[HSE (33% exact exchange) defect and phase energies in mass action] ZnTe grown in a hydrogen ambient (10^0 bar, 1000 °C, anion share 0.22) with As at a doping level of 10^20.47 cm⁻³ and given a post-growth anneal at 450 °C: log10 dopant solubility [cm^-3] = 19.82, supersaturation Δμ = 0.245 eV
[VASP (PBEsol)] crystal of CuInS2 grown at anion share 1, copper share 1 and a temperature of 850 °C, with lithium doping of 10^19 per cm³ (remark: a lower limit): log10 dopant solubility [cm^-3] = 21.50